First-principles data

| compound | space group | method | result |
|---|---|---|---|
| Ca3Ga2Sb4 | C2/c | r2SCAN+rVV10 | calculated minimum direct energy gap 0.18 eV; calculated SOC-corrected band gap 0.00 eV |
| Ca5GaCl5 | C2/m, monoclinic | r2SCAN+rVV10 | VB1–VB2 splitting 0.10 eV |
| AuF4 | Fdd2, orthorhombic | DFT-r2SCAN | 44 component of the elastic stiffness tensor in Voigt notation 9.1 GPa; 55 component of the elastic stiffness tensor in Voigt notation 5.0 GPa; 66 component of the elastic stiffness tensor in Voigt notation 32.3 GPa |
| L12 Zr3Al | - | DFT-r2SCAN | E_form -0.31 eV per atom |